First-principles data

Compound  Symmetry  System  Theory  Remark  Result
HgTeS2  C2/m, monoclinic  -  HSE06+D3  -  length of lattice vector a 7.841 Å; b 3.806 Å; c 7.170 Å; mass density 6.437 g/cc; mean nearest-neighbour (NN) spacing 2.452 Å; average distance between S and its 3 nearest neighbours 2.574 Å
Hf2TiSe3Te3  P3m1, trigonal  at 1 gigapascals  r2SCAN+D3(BJ)  without LO-TO splitting  maximum zone-center phonon frequency (no LO-TO splitting) 276 1/cm
BaYF5  P4/mmm  -0.75% biaxial strain in the (001) plane  r²SCAN  -  (001) out-of-plane strain 0.678 %
CaBiO2Cl  Cmcm, orthorhombic  -  PET-MAD-S 1.6 (machine-learned potential)  -  lowest zone-center optical phonon frequency (negative if imaginary) 64.16 1/cm